DFT results

crystal	system	method	remark	log10 of the forward rate constant from the adsorbed state (s⁻¹) at 250 °C
methyl-functionalized amorphous SiO2 (model of SiOCH) with 2.8 Si-CH3/nm² and 1.4 OH/nm²	reaction O-H* + Hf(NMe2)4 → O-Hf(NMe2)3* + HNMe2 (Hf(NMe2)4 = tetrakis(dimethylamido)hafnium) at a full inhibitor layer of butylphosphonic acid (bound by BuPO3H2 + OH* → PC4H10O3* + H2O; 0.7 per nm²), supercell area 1.45 nm², p_gas = 10 Pa	transition-state theory on rev-vdW-DF2//r²SCAN+rVV10	not checked against measurements; from a constrained structure, not a true saddle; one patch of a glass that a learned potential made; the slab may have a lower form; the top may be a constrained point on the way into the layer; with estimated vibrations	5.6